[HSE] wurtzite magnesium oxide: calculated Eg (direct) = 5.095 eV; vs measured: MgO (rock-salt, Fm-3m): band gap 7.8 eV (approximate)
[MACE-MPA-0 (machine-learned potential)] CdZn5S3Se3 (P3m1): formation energy per atom = -0.7 eV/atom
[PBEsol+D3] Ga₅P₂As₃(112̄0) surface (No. 160), thickness t = 3.9 Å: ionization potential = 5.3 eV
[MACE-MPA-0 (machine-learned potential)] Hf3MoW2C3N3 (P31m): VRH shear modulus G = 88.84 GPa, Hill Young's modulus EH = 235.2 GPa, highest phonon frequency at q = 0 for the cell used in the calculation = 458.5 cm-1, mixing enthalpy with respect to P3m1 HfMoCN and P3m1 HfWCN = 2.077 meV atom⁻¹
[GGA-PBEsol] In₅GaS₆, two-dimensional crystal (remark: doubtful): electron affinity (EA) = 4.5 eV
[PBE+D3(BJ)] TiSnSSe3 (Pm), sheet, 3 layers: average nearest-neighbor distance = 2.540 angstrom, thickness between the outermost atoms = 15.10 angstrom, mean layer spacing = 5.966 angstrom
[DFT-LDA] Ga₂AsP(010) surface (No. 8), thickness t = 11.7 Å: ionization potential = 5.4 eV
[PET-OMat-S (machine-learned potential)] Al₂AsP (No. 115): mixing enthalpy with respect to F4̄3m AlAs and F4̄3m AlP = 6.665 meV atom⁻¹
[GGA-PBEsol] SiGe (No. 8), arsenic-on-germanium substitution (site 3 of 5), x_As = 20%: lattice parameter b = 3.946 angstrom, cell parameter along the c axis = 5.538 angstrom, average nearest-neighbor distance at the 4-coordinate dopant site = 2.430 angstrom, ΔV/V (per-atom volumes) = -0.261 %
[PBE+D3(BJ)] ZrSeTe (No. 156), two-dimensional crystal, thickness of 5 layers: average nearest-neighbor distance = 2.751 angstrom, thickness between the outermost atoms = 28.85 angstrom, mean layer spacing = 6.354 angstrom
[PET-OMAD-S (machine-learned potential)] ScAg₂(100) surface (No. 139), thickness t = 8.9 Å: surface energy γ = 1.6 J/m²
[DFT-LDA] PtCdSb₃ (No. 107), two-dimensional crystal, 1-layer slab: DOS near EF (about ±0.2 eV) = 0.469 states/eV per atom
[r²SCAN] CuZr₂Sb₃ (No. 115), neutral vacancy on the antimony sublattice (5-fold site), 24-atom simulation cell: DOS near EF (about ±0.4 eV) = 0.594 states/eV per atom
[GGA-PBEsol] WMoN2 (Pmc21), Ta substituting for W, 25% Ta: unit-cell parameter a = 2.844 angstrom, lattice parameter b = 4.935 angstrom, cell parameter along the c axis = 5.691 angstrom, average nearest-neighbor distance at the 6-coordinate dopant site = 2.178 angstrom, ΔV/V (per-atom volumes) = 0.609 %
[r²SCAN] gallium antimonide, neutral vacancy on the antimony sublattice, 32-site supercell, μ_Sb at the Sb-rich limit (remark: doubtful): E_form = 3.6 eV
[SevenNet-l3i5 (machine-learned potential)] Sr₂MnSnO₆ (No. 164): bulk elastic modulus = 69 GPa
[PBE+D3(BJ)] SnP2O6 (R3): unit-cell parameter a = 5.133 angstrom, cell parameter along the c axis = 16.66 angstrom
[PBE+D3(BJ)] In₅P₄As(100) surface (No. 44), thickness t = 8.5 Å: ionization potential = 5.2 eV
[GGA-PBE] Ga₂AlP₃, film with its surfaces parallel to the (010) planes, slab thickness ca. 12 Å, Miller indices {110} in the underlying cubic lattice, Sb substitution at the outermost P positions: calculated Eg (direct) = 0.594 eV
[GGA-PBE] W₆RhPt (No. 123), zinc-on-platinum substitution, 1/4 substitution: DOS near EF (about ±0.4 eV) = 0.796 states/eV per atom
[PBEsol+D3] calcite calcium carbonate (No. 167) (remark: doubtful): conduction-band effective mass = 2.25 m₀
[rigid-ion Morse (force field)] BaSrZr₂O₆ (No. 121): single-crystal elastic constant C44 = 77.80 GPa
[PET-OMAD-S+D3(BJ) (machine-learned potential)] 4H-gallium selenide, two-dimensional crystal, 1-layer slab: cleavage energy Ecl = 0.5 J/m²
[HSE06@PBE] GaAl₂PAs₂(112̄0) surface (No. 156), thickness t = 4.0 Å: calculated Eg (direct) = 2.749 eV
[WC] SiZrO₄ (No. 119), tantalum-on-zirconium substitution, -3.6% biaxial strain in the (001) plane (indexed on the ordered cell), 1 in 5: M_tot per cell = 0.999 μ_B, maximum spin magnetic moment on a single atom = 0.417 μ_B
[GGA-PBEsol] ZrOSe (No. 129), neutral vacancy on the selenium sublattice, 24-atom simulation cell: calculated max. energy gap near EF = 0.775 eV, calculated occupied-unoccupied gap = 0.000 eV
[GGA-PBEsol] W₂MoSi₆ (No. 69): cell volume per atom = 13 A^3/atom
[MACE-MPA-0 (machine-learned potential)] magnesium peroxide(112̄0) surface (No. 166), thickness t = 6.3 Å: surface energy γ = 1.3 J/m²
[SevenNet-0 (machine-learned potential)] 3R-silver gallium oxide(101̄0) surface, thickness t = 5.2 Å: surface energy γ = 0.9 J/m²
[MACE-MPA-0 (machine-learned potential)] MgCu₂ZrC₂ (No. 123): single-crystal elastic constant C44 = 36.26 GPa, ν_VRH = 0.287
[GGA-PBEsol] InAlPAs (No. 156): VRH shear modulus G = 33.64 GPa, Hill Young's modulus EH = 86.77 GPa, single-crystal elastic constant C11 = 116.3 GPa, single-crystal elastic constant C12 = 48.61 GPa, single-crystal elastic constant C13 = 37.20 GPa, single-crystal elastic constant C33 = 140.5 GPa
[PBE0@PBE] 2H-SnS2 (P-3m1), sheet, 2 layers: ionization potential = 7.7 eV; vs measured: SnS2 (P-3m1): ionisation energy 6.54 eV